RPBE//r2SCAN+rVV10 predicts that the reaction O-H* + SnBr4 → O-SnBr3* + HBr (first ligand exchange) on hydroxylated (111) surface of bixbyite-type In2O3, bearing 3.4 bridging OH groups per square nanometre (1.78 nm² cell) (remark: not checked against measurements) has an adsorption energy prior to reaction, negative for binding of 0.06 eV, an energy change on going from the separated reactants to the separated products of 1.15 eV, a best-site reaction energy including product desorption, from separated reactants to separated products (best of the sites found) of 0.58 eV, an energy of the adsorbed products relative to the separated reactants, before desorption of 1.04 eV and a desorption energy of the gaseous product of 0.10 eV. r2SCAN+rVV10 predicts that the etch step (*O)3SiBr + HF(g) → (*O)3SiF + HBr(g) (HF replacing Br) on hydroxylated (101) face of α-cristobalite (SiO2) bearing 4.9 Q³ silanols per nm² (1.63 nm² cell) (remark: not checked against measurements) has a pre-reaction adsorption energy (negative = favorable) of -0.64 eV.